Relaxed structures from a DFT study of CH3 adsorbed on Si-terminated C54-TiSi2(111) precovered with 10.3 Cl per nm²

They can include metastable forms and reference structures, such as a clean host or a free molecule. Learned potentials proposed many of the starting structures, and made any amorphous part.

A slab (CCl14H3Si48Ti24), relaxed in rev-vdW-DF2 with the first 30 atoms held:
90
Lattice="11.8869 0 0 -3.2621 11.4608 0 0 0 22.5" pbc="T T F"
Si 0.07 2.651 6
Si 6.014 2.651 6
Si 2.945 6.471 6
Si 8.889 6.471 6
Si -0.123 10.292 6
Si 5.82 10.292 6
Si 3.042 1.896 6.934
Si 8.986 1.896 6.934
Si -0.026 5.716 6.934
Si 5.917 5.716 6.934
Si 2.849 9.536 6.934
Si 8.792 9.536 6.934
Ti 5.072 0.384 7.256
Ti 11.016 0.384 7.256
Ti 2.004 4.204 7.256
Ti 7.947 4.204 7.256
Ti -1.065 8.024 7.256
Ti 4.879 8.024 7.256
Ti -0.968 3.448 8.19
Ti 4.975 3.448 8.19
Ti 1.907 7.269 8.19
Ti 7.85 7.269 8.19
Ti -1.162 11.089 8.19
Ti 4.782 11.089 8.19
Si 1.062 1.936 8.512
Si 7.005 1.936 8.512
Si 3.937 5.757 8.512
Si 9.88 5.757 8.512
Si 0.868 9.577 8.512
Si 6.812 9.577 8.512
Si 3.913 1.238 9.434
Si 9.958 1.21 9.425
Si 0.927 5.041 9.399
Si 3.75 8.801 9.441
Si -2.132 8.853 9.418
Si 6.906 5.018 9.451
Si 2.602 11.179 9.621
Si 2.869 3.523 9.659
Si 8.92 3.462 9.737
Si -0.172 7.274 9.665
Si 5.786 7.268 9.668
Si 8.64 11.104 9.688
Si -0.013 2.695 10.575
Si 8.838 6.501 10.642
Si -0.239 10.3 10.56
Si 6.122 2.765 10.685
Si 2.818 6.472 10.7
Si 5.88 10.362 10.687
Ti 7.723 8.731 10.942
Ti -1.05 4.979 10.989
Ti 4.874 5.022 11.059
Ti 1.988 1.141 11.188
Ti 8.103 1.211 11.185
Ti 1.778 8.793 11.234
Si 3.726 10.425 11.645
Si 4.026 2.721 11.842
Ti 4.722 8.005 11.817
Ti -1.242 7.985 11.891
Ti 4.873 0.315 12.024
Ti 10.938 0.399 11.955
Ti 1.89 4.181 11.961
Ti 7.969 4.198 11.961
Si 6.825 6.403 11.956
Si 0.758 6.472 12.086
Si -2.319 10.213 12.077
Si 10.055 2.772 12.271
Si 0.414 2.425 13.133
Si 6.805 1.678 13.217
Si 0.218 9.584 13.214
Si 9.638 5.543 13.34
Cl 6.702 8.214 13.298
Cl 2.856 0.394 13.461
Si 4.668 4.958 13.52
Cl 3.053 8.24 13.455
Si 8.96 0.51 13.763
Cl 1.526 5.597 13.986
Cl 9.611 7.61 14.091
Cl 8.542 10.751 14.057
Cl 6.988 3.54 14.303
H 4.719 9.678 14.42
Cl 5.707 0.41 14.576
Cl 3.726 3.354 14.603
C 5.276 10.495 14.879
Cl 0.762 2.265 15.211
Cl 10.413 4.874 15.164
Cl 5.072 6.134 15.207
Cl 0.471 9.304 15.274
H 6.223 10.11 15.284
Cl 9.425 1.793 15.372
H 4.687 10.888 15.718

A slab (CCl14H3Si48Ti24), relaxed in rev-vdW-DF2 with the first 30 atoms held:
90
Lattice="11.8869 0 0 -3.2621 11.4608 0 0 0 22.5" pbc="T T F"
Si 0.07 2.651 6
Si 6.014 2.651 6
Si 2.945 6.471 6
Si 8.889 6.471 6
Si -0.123 10.292 6
Si 5.82 10.292 6
Si 3.042 1.896 6.934
Si 8.986 1.896 6.934
Si -0.026 5.716 6.934
Si 5.917 5.716 6.934
Si 2.849 9.536 6.934
Si 8.792 9.536 6.934
Ti 5.072 0.384 7.256
Ti 11.016 0.384 7.256
Ti 2.004 4.204 7.256
Ti 7.947 4.204 7.256
Ti -1.065 8.024 7.256
Ti 4.879 8.024 7.256
Ti -0.968 3.448 8.19
Ti 4.975 3.448 8.19
Ti 1.907 7.269 8.19
Ti 7.85 7.269 8.19
Ti -1.162 11.089 8.19
Ti 4.782 11.089 8.19
Si 1.062 1.936 8.512
Si 7.005 1.936 8.512
Si 3.937 5.757 8.512
Si 9.88 5.757 8.512
Si 0.868 9.577 8.512
Si 6.812 9.577 8.512
Si 9.929 1.201 9.445
Si 0.941 5.031 9.408
Si 6.897 5.004 9.441
Si -2.138 8.847 9.416
Si 3.814 8.845 9.441
Si 3.985 1.206 9.468
Si 8.9 3.443 9.722
Si 2.884 3.488 9.722
Si 5.792 7.242 9.672
Si -0.174 7.266 9.657
Si 2.722 11.106 9.678
Si 8.62 11.103 9.694
Si -0.284 10.31 10.541
Si 0.004 2.701 10.575
Si 8.842 6.514 10.632
Si 6.053 2.71 10.72
Si 2.864 6.54 10.738
Si 5.71 10.307 10.691
Ti 7.706 8.745 10.934
Ti -1.061 4.983 10.995
Ti 4.881 5.044 11.041
Ti 1.728 8.832 11.018
Ti 2.004 1.149 11.212
Ti 8.03 1.143 11.245
Ti 4.853 0.343 11.847
Ti 4.784 8.087 11.816
Ti 7.936 4.169 11.935
Ti -1.22 7.986 11.872
Ti 10.901 0.369 11.959
Si 6.867 6.391 11.985
Si 3.579 10.339 12.034
Si 4.05 2.776 12.072
Ti 1.945 4.186 12.071
Si 0.796 6.5 12.057
Si -2.324 10.221 12.08
Si 10.043 2.758 12.222
Si 0.391 2.363 13.124
Si 0.348 9.547 13.13
Si 9.586 5.55 13.329
Cl 6.841 8.215 13.268
Si 4.639 5.726 13.437
Cl 3.046 0.298 13.528
Si 6.512 1.327 13.561
Si 8.872 0.616 13.729
Cl 3.564 7.585 13.905
Cl 1.266 5.577 14.022
Cl 6.97 3.438 14.066
Cl 9.722 7.598 14.119
Cl 8.51 10.743 14.059
Cl 3.494 3.309 14.215
Cl 5.03 10.248 14.683
Cl 0.834 9.18 15.142
Cl 0.677 2.257 15.211
Cl 10.162 4.76 15.178
C 5.977 0.872 15.33
Cl 5.576 5.819 15.324
H 2.464 11.269 15.41
H 5.078 1.47 15.541
Cl 9.403 1.601 15.481
H 6.764 1.128 16.052

A slab (CCl14H3Si48Ti24), relaxed in rev-vdW-DF2 with the first 30 atoms held:
90
Lattice="11.8869 0 0 -3.2621 11.4608 0 0 0 22.5" pbc="T T F"
Si 0.07 2.651 6
Si 6.014 2.651 6
Si 2.945 6.471 6
Si 8.889 6.471 6
Si -0.123 10.292 6
Si 5.82 10.292 6
Si 3.042 1.896 6.934
Si 8.986 1.896 6.934
Si -0.026 5.716 6.934
Si 5.917 5.716 6.934
Si 2.849 9.536 6.934
Si 8.792 9.536 6.934
Ti 5.072 0.384 7.256
Ti 11.016 0.384 7.256
Ti 2.004 4.204 7.256
Ti 7.947 4.204 7.256
Ti -1.065 8.024 7.256
Ti 4.879 8.024 7.256
Ti -0.968 3.448 8.19
Ti 4.975 3.448 8.19
Ti 1.907 7.269 8.19
Ti 7.85 7.269 8.19
Ti -1.162 11.089 8.19
Ti 4.782 11.089 8.19
Si 1.062 1.936 8.512
Si 7.005 1.936 8.512
Si 3.937 5.757 8.512
Si 9.88 5.757 8.512
Si 0.868 9.577 8.512
Si 6.812 9.577 8.512
Si 9.953 1.204 9.419
Si 0.945 5.026 9.396
Si -2.133 8.85 9.425
Si 3.766 8.819 9.449
Si 3.943 1.244 9.457
Si 6.886 5.003 9.452
Si -0.185 7.264 9.649
Si 2.622 11.167 9.638
Si 2.914 3.498 9.681
Si 8.908 3.452 9.728
Si 5.789 7.259 9.677
Si 8.638 11.104 9.686
Si -0.023 2.666 10.562
Si -0.236 10.312 10.561
Si 6.039 2.759 10.746
Si 2.841 6.5 10.672
Si 8.834 6.491 10.654
Si 5.865 10.359 10.703
Ti 7.718 8.72 10.949
Ti -1.041 4.964 10.976
Ti 4.838 5.033 11.082
Ti 2.013 1.168 11.209
Ti 8.068 1.221 11.151
Ti 1.79 8.819 11.23
Si 3.73 10.445 11.715
Ti 4.73 8.014 11.833
Ti 1.817 4.196 11.858
Si 0.748 6.5 11.935
Ti -1.241 7.986 11.901
Ti 4.875 0.336 12.026
Ti 10.943 0.395 11.957
Ti 7.989 4.188 11.96
Si 6.808 6.363 11.961
Si 3.99 2.794 12.057
Si -2.321 10.21 12.074
Si 10.078 2.772 12.247
Si 0.443 2.431 13.126
Si 6.817 1.727 13.204
Si 0.229 9.58 13.219
Si 9.676 5.532 13.323
Cl 6.717 8.093 13.348
Cl 3.029 8.204 13.449
Cl 2.858 0.362 13.476
Si 9.024 0.63 13.69
Si 4.214 5.172 13.654
Cl 8.527 10.711 14.043
Cl 1.931 5.375 14.078
Cl 9.644 7.585 14.108
Cl 7.077 3.582 14.257
Cl 5.729 0.459 14.56
Cl 4 3.187 14.638
Cl 5.165 10.309 14.67
Cl -1.295 4.844 15.084
Cl 0.805 2.22 15.193
C 4.813 6.053 15.227
H 4.745 7.145 15.168
Cl 0.504 9.308 15.28
Cl 9.395 1.71 15.443
H 5.862 5.776 15.41
H 4.206 5.698 16.072

A slab (Cl14Si48Ti24), relaxed in rev-vdW-DF2 with the first 30 atoms held:
86
Lattice="11.8869 0 0 -3.2621 11.4608 0 0 0 22.5" pbc="T T F"
Si 0.07 2.651 6
Si 6.014 2.651 6
Si 2.945 6.471 6
Si 8.889 6.471 6
Si -0.123 10.292 6
Si 5.82 10.292 6
Si 3.042 1.896 6.934
Si 8.986 1.896 6.934
Si -0.026 5.716 6.934
Si 5.917 5.716 6.934
Si 2.849 9.536 6.934
Si 8.792 9.536 6.934
Ti 5.072 0.384 7.256
Ti 11.016 0.384 7.256
Ti 2.004 4.204 7.256
Ti 7.947 4.204 7.256
Ti -1.065 8.024 7.256
Ti 4.879 8.024 7.256
Ti -0.968 3.448 8.19
Ti 4.975 3.448 8.19
Ti 1.907 7.269 8.19
Ti 7.85 7.269 8.19
Ti -1.162 11.089 8.19
Ti 4.782 11.089 8.19
Si 1.062 1.936 8.512
Si 7.005 1.936 8.512
Si 3.937 5.757 8.512
Si 9.88 5.757 8.512
Si 0.868 9.577 8.512
Si 6.812 9.577 8.512
Si 9.939 1.198 9.426
Si 0.956 5.013 9.411
Si 6.907 5.004 9.449
Si -2.126 8.851 9.427
Si 3.962 1.245 9.462
Si 3.769 8.825 9.466
Si 8.905 3.444 9.725
Si 2.951 3.481 9.728
Si -0.179 7.251 9.659
Si 5.785 7.259 9.685
Si 8.636 11.106 9.688
Si 2.654 11.161 9.689
Si -0.025 2.663 10.563
Si 8.843 6.504 10.642
Si -0.221 10.319 10.567
Si 5.981 2.749 10.702
Si 2.826 6.471 10.66
Si 5.806 10.348 10.705
Ti 7.712 8.734 10.946
Ti -1.053 4.954 10.974
Ti 4.872 5.052 11.028
Ti 2.015 1.177 11.205
Ti 8.026 1.223 11.159
Ti 1.802 8.805 11.259
Ti 1.821 4.166 11.88
Si 0.738 6.473 11.944
Ti -1.239 7.982 11.911
Ti 4.69 7.983 11.856
Si 3.715 10.449 11.866
Ti 10.925 0.384 11.954
Ti 7.974 4.189 11.954
Si 6.848 6.384 11.959
Ti 4.863 0.389 12.06
Si -2.318 10.216 12.071
Si 10.061 2.765 12.241
Si 4.066 2.894 12.164
Si 0.423 2.421 13.136
Si 6.752 1.792 13.198
Si 0.218 9.594 13.235
Si 9.659 5.516 13.329
Cl 6.723 8.105 13.33
Si 4.264 5.386 13.398
Cl 2.838 0.383 13.473
Cl 2.925 8.03 13.495
Si 8.966 0.656 13.636
Cl 8.484 10.709 14.039
Cl 9.643 7.57 14.111
Cl 2.278 4.956 14.222
Cl 6.988 3.609 14.265
Cl 4.974 10.288 14.485
Cl 5.666 0.618 14.64
Cl -1.273 4.817 15.064
Cl 0.808 2.175 15.203
Cl 5.07 5.923 15.262
Cl 0.479 9.347 15.296
Cl 9.33 1.627 15.447
